compound; symmetry; system; functional; remark; result
tetragonal CaZrO3; No. 99; -; mBJ; doubtful; hole conductivity effective mass (directional harmonic mean) 2.056 m0
monoclinic Cd3HgZnS5; No. 8; -; Stillinger-Weber (force field); -; mean atomic volume 24 Å^3/atom
rhombohedral HfZrO4; No. 166; -; DFT-r2SCAN; -; frequency of the lowest Γ-point optical mode (negative values denote imaginary frequencies) 106.9 1/cm
cubic Ca3Cu8; No. 229; -; DFT-r2SCAN; -; "density 5.659 g/cm³; average distance from each atom to its closest neighbor 2.601 Å; length of lattice vector a 9.036 Å; average distance from the Cu site to the atoms in its nearest-neighbour shell 2.738 Å"
vacancy-ordered double perovskite Cs2PbCl6; Fm-3m; +1.5% uniaxial strain along [111]; MACE-MPA-0 (machine-learned potential); -; "strain energy 0.294 meV/atom; axial stress under uniaxial loading (tensile positive) 0.174 GPa"
tetragonal NbNi9Ga2; No. 123; -; DFT-PBEsol; -; mean atomic volume 11 Å^3/atom
trigonal ZrNb2MoN4; No. 164; (11-20)-plane biaxial strain: +2%; PET-OMAD-S (machine-learned potential); -; "strain energy 16.14 meV/atom; average in-plane normal stress (+ tensile, − compressive) 11.77 GPa"
GeSi7C8; P3m1; -2.25% uniaxial strain along [0001]; GFN1-xTB (tight binding); -; mean atomic volume 11 Å^3/atom
trigonal Ta3Ti2WN6; No. 143; (0001)-plane biaxial strain: +2.4%; DFT-PBE; -; "length of lattice vector a 5.298 Å; unit-cell parameter c 5.700 Å; density 10.86 g/cm³; average distance from each atom to its closest neighbor 2.082 Å; minimum first-shell distance around Ta 2.167 Å; longest Ta–neighbour distance in the first coordination sphere 2.191 Å"
monoclinic Sc2GaAlO6; No. 8; -; DFT-PBEsol; -; calculated minimum direct energy gap 3.903 eV
InS; -; nanosheet, ε_biax = -0.75% in plane; PBE0@PBE; -; calculated minimum direct energy gap 3.708 eV
GeSb2Te4; -; nanosheet, ε_biax = +1.5% in plane; DFT-PBE; -; "strain energy 2.933 meV/atom; average in-plane stress (tensile positive) 1.518 N/m"
rhombohedral CuSnO3; No. 148; in the unit cell of MnSnO3; DFT (LDA); -; "N(E) within ~0.2 eV of E_F 0.867 states/eV per atom; largest atomic spin magnetic moment 0.580 μB"
trigonal Mo2SSeTe2; No. 156; (0001)-plane biaxial strain: +2%; PBE0; doubtful; calculated minimum direct energy gap 0.925 eV
tetragonal LaYGa2O6; No. 123; -; DFT-PBEsol; -; enthalpy of formation -2.7 eV per atom
rhombohedral LaGaBi2O6; No. 146; -; r2SCAN+rVV10; -; enthalpy of formation -2.0 eV per atom